electron-impact fragmentation of RhH(CO)₂ gas into the anion RhH(CO)⁻ and the cation CO⁺ / ωB97M-V//ωB97X-D3(BJ) (remark: not checked against measurements) / reaction threshold energy from thermochemistry at 0 K: 14.47 eV
the gas-phase ion-pair formation e⁻ + 1,3,5-C6H3F3 → C6H2F3⁺ (SMILES Fc1[c]c(F)cc(F)c1) + H⁻ + e⁻, parent molecule: 1,3,5-trifluorobenzene / B2GP-PLYP-D3(BJ)//ωB97X-D3(BJ) (remark: not checked against measurements) / reaction threshold energy from thermochemistry at 0 K: 14.06 eV
the gas-phase dissociative electron attachment e⁻ + nBuNH2 → CH3CH2CH2CHNH2⁻ + H, parent molecule: butylamine / PBE0-D3(BJ)//ωB97X-D3(BJ) (remark: not checked against measurements) / reaction threshold energy from thermochemistry at 0 K: 4.17 eV
electron-impact cracking of CH₂FCH=CH₂ gas to H⁺ + CH₂FCCH₂ + 2e⁻, parent molecule: 3-fluoropropene / PBE0-D3(BJ)//ωB97X-D3(BJ) / reaction threshold energy from thermochemistry at 0 K: 18.11 eV
gas-phase electron-impact dissociative ionization ZrCl₄(PH₃) + e⁻ → PH₃⁺ + ZrCl₄ + 2e⁻ / B2GP-PLYP-D3(BJ)//ωB97X-D3(BJ) (remark: not checked against measurements) / reaction threshold energy from thermochemistry at 0 K: 10.20 eV
dissociative electron capture by gaseous GeF₂I₂ to give GeF₂I + I⁻ / ωB97M-V//ωB97X-D3(BJ) (remark: not checked against measurements) / reaction threshold energy from thermochemistry at 0 K: -0.51 eV
gas-phase dissociative ionization e⁻ + Mo(O)Me → MoO + CH3⁺ + 2 e⁻ / r²SCAN-D4//ωB97X-D3(BJ) (remark: not checked against measurements) / reaction threshold energy from thermochemistry at 0 K: 12.85 eV
gas-phase electron-impact dissociative ionization AlCl₃(C₂H₄) + e⁻ → C₂H₄⁺ + AlCl₃ + 2e⁻ / ωB97M-V//ωB97X-D3(BJ) (remark: not checked against measurements) / reaction threshold energy from thermochemistry at 0 K: 10.81 eV
gas-phase dissociative ionization e⁻ + AsCl2(NEtMe) → AsCl2⁺ + NEtMe + 2 e⁻ / B2GP-PLYP-D3(BJ)//ωB97X-D3(BJ) (remark: not checked against measurements) / reaction threshold energy from thermochemistry at 0 K: 11.20 eV
gas-phase electron-impact dissociative ionization e + Hf(NCO)₃ → Hf(NCO)₂⁺ + NCO + 2e / r²SCAN-D4//ωB97X-D3(BJ) (remark: not checked against measurements) / reaction threshold energy from thermochemistry at 0 K: 12.35 eV
gas-phase dissociative ionization e⁻ + GeMeCl → GeCl⁺ + CH3 + 2 e⁻ / B2GP-PLYP-D3(BJ)//ωB97X-D3(BJ) (remark: not checked against measurements) / reaction threshold energy from thermochemistry at 0 K: 10.01 eV
gas-phase electron-impact dissociative ionization Ti(NH₂)₃ + e⁻ → NH₂⁺ + Ti(NH₂)₂ + 2e⁻ / r²SCAN-D4//ωB97X-D3(BJ) (remark: not checked against measurements) / reaction threshold energy from thermochemistry at 0 K: 15.09 eV
EI fragmentation pathway MoO + e⁻ → Mo⁺ + O + 2e⁻ (gas phase) / B2GP-PLYP-D3(BJ)//ωB97X-D3(BJ) (remark: not checked against measurements) / reaction threshold energy from thermochemistry at 0 K: 12.43 eV
the gas-phase dissociative ionization e⁻ + CoCp(OH2) → Co(OH2)⁺ + Cp + 2 e⁻ / r²SCAN-D4//ωB97X-D3(BJ) (remark: not checked against measurements) / reaction threshold energy from thermochemistry at 0 K: 9.88 eV
gas-phase dissociative ionization e⁻ + GeMe3(Me-amd) → GeMe3⁺ + Me-amd + 2 e⁻, Me-amd: N,N'-dimethylacetamidinato / PBE0-D3(BJ)//ωB97X-D3(BJ) (remark: not checked against measurements) / reaction threshold energy from thermochemistry at 0 K: 9.50 eV
the gas-phase dissociative electron attachment e⁻ + Rh(C5Me5)(cod) → Rh(C5Me5)⁻ + cod, cod: 1,5-cyclooctadiene / r²SCAN-D4//ωB97X-D3(BJ) (remark: not checked against measurements) / reaction threshold energy from thermochemistry at 0 K: 3.30 eV